Computed values

* VMn₂Al (I4/mmm): LDA (remark: doubtful) density of states within about 0.4 eV of the Fermi level 0.863 states/eV per atom, spin polarisation near the Fermi level -7.02 %, largest spin moment on one atom 2.968 μB [measured: VMn2Al (L21, Fm-3m): ordered moment = 1.5 μB (for Mn, 298 K, neutron powder diffraction)]
* CoNiGe₂Si₂ (R3̄m): PBEsol bulk modulus 153 GPa
* CdAl₄N₄Te (R3m): mBEEF computed band gap 0.0 eV
* BaIr (R3̄m): r2SCAN lattice constant a 4.389 Å, lattice constant c 27.20 Å, density 7.238 g/cm³, mean distance to the nearest neighbour 2.915 Å